Simulation summary

crystal; space group; case; method; remark; ρ(295 K) of a square wire, w = h = 5 nm [μΩ-cm]; ρ(295 K) of a square wire, w = h = 10 nm [μΩ-cm]; ρ(295 K) of a square wire, w = h = 20 nm [μΩ-cm]
MoCo₂B₄; Immm; (110)-oriented single crystal, current in the (110) plane at 90° to [11̄0], completely diffuse boundary scattering at the surfaces; r2SCAN + a Boltzmann size-effect model; "not checked against measurements; its bulk resistivity comes from a calculation that missed its lab check"; 65.5; 40.5; 27.7